compound, space group, case, theory, hole mass (harmonic mean over directions) [m_e]
La₂ScAlO₆, "P4/mmm, #123", external pressure of 3 GPa, DFT-PBEsol, 0.745